First-principles data

Neutral arsenic on the aluminum site (AsAl) (next to 1 As and 3 P) in Al2Ga2PAs3 in P3m1, no. 156 (32-atom simulation cell) was studied in PBE, where its average outward relaxation of the first-neighbor shell around the defect equals 0.114 angstrom and its maximum host-atom displacement equals 0.128 angstrom.
A neutral bismuth-site vacancy (VBi) in CuBiSeO in P4/nmm, no. 129 (32-atom simulation cell) was studied in LDA, where its average outward relaxation of the first-neighbor shell around the defect equals 0.173 angstrom and its maximum host-atom displacement equals 0.175 angstrom.
Within PBEsol, a neutral germanium-site vacancy (VGe) (site 2 of 2) in SiGe2N4 in P21/m, no. 11 (28-atom simulation cell) is found to have an average outward relaxation of the first-neighbor shell around the defect of 0.023 angstrom and a maximum host-atom displacement of 0.198 angstrom.
Within r²SCAN+rVV10, neutral selenium on the tellurium site (SeTe) (site 3 of 7) in ordered WSe0.25Te1.75 in Cm, no. 8 (24-atom simulation cell) is found to have an average outward relaxation of the first-neighbor shell around the defect of -0.055 angstrom and a maximum host-atom displacement of 0.057 angstrom.
Within PBE+D3(BJ), a neutral molybdenum-site vacancy (v_Mo) (site 2 of 2) in VMo2WS8 in Pmm2, no. 25 (24-atom simulation cell) is found to have an average outward relaxation of the first-neighbor shell around the defect of 0.000 angstrom and a maximum host-atom displacement of 0.038 angstrom.
A neutral Se vacancy (site 2 of 2) in Mo2SSe2Te in P3m1 (24-atom cell) was studied in PBE+D3(BJ), where its average outward relaxation of the first-neighbor shell around the defect equals -0.042 angstrom and its maximum host-atom displacement equals 0.047 angstrom.
A neutral oxygen-site vacancy (VO) (site 1 of 4) in ordered Ge0.5Si0.5O2 in P21, no. 4 (24-atom simulation cell) was studied in PBEsol, where its average outward relaxation of the first-neighbor shell around the defect equals -0.286 angstrom and its maximum host-atom displacement equals 0.562 angstrom.
Within r2SCAN, a neutral iodine-site vacancy (VI) in gamma-CuI (32-atom simulation cell) is found to have an average outward relaxation of the first-neighbor shell around the defect of 2.381 angstrom and a maximum host-atom displacement of 2.381 angstrom.
Within PBE, a neutral aluminum-site vacancy (VAl) (next to 2 As and 2 P) in Al2InPAs2 in Imm2, no. 44 (30-atom simulation cell) is found to have an average outward relaxation of the first-neighbor shell around the defect of -0.078 angstrom and a maximum host-atom displacement of 0.123 angstrom.
Within PBE, a neutral carbon-site vacancy (VC) (site 3 of 6) in PbSi5C6 in P3m1, no. 156 (36-atom simulation cell) is found to have an average outward relaxation of the first-neighbor shell around the defect of -0.005 angstrom and a maximum host-atom displacement of 0.256 angstrom.
Within PBE, a neutral sulfur-site vacancy (VS) (site 1 of 3) in 6H-ZnS (36-atom simulation cell) is found to have an average outward relaxation of the first-neighbor shell around the defect of -0.159 angstrom and a maximum host-atom displacement of 0.773 angstrom.
Within PBEsol, a neutral antimony-site vacancy (VSb) (next to 1 Ga and 3 In) in Al2Ga2InSb5 in Cm, no. 8 (30-atom simulation cell) is found to have an average outward relaxation of the first-neighbor shell around the defect of -0.427 angstrom and a maximum host-atom displacement of 0.641 angstrom.
A neutral Nb vacancy (site 1 of 2) in HfNb2TiSi4 in R3m (32-atom cell) was studied in r2SCAN, where its average outward relaxation of the first-neighbor shell around the defect equals -0.164 angstrom and its maximum host-atom displacement equals 0.193 angstrom.
Within PBE+D3(BJ), a neutral gallium-site vacancy (VGa) in GaTlGe2Te2 in R3m, no. 160 (24-atom simulation cell) is found to have an average outward relaxation of the first-neighbor shell around the defect of -0.461 angstrom and a maximum host-atom displacement of 0.677 angstrom.
Within PBE, neutral aluminum on the antimony site (AlSb) (next to 3 Al and 1 Ga) in ordered Ga0.5Al0.5Sb in R3m, no. 160 (28-atom simulation cell) is found to have an average outward relaxation of the first-neighbor shell around the defect of -0.113 angstrom and a maximum host-atom displacement of 0.181 angstrom.
Within PBE+D3(BJ), a neutral W vacancy (site 3 of 3) in TaW3Se8 in Pmm2 (24-atom cell) is found to have an average outward relaxation of the first-neighbor shell around the defect of 0.020 angstrom and a maximum host-atom displacement of 0.121 angstrom.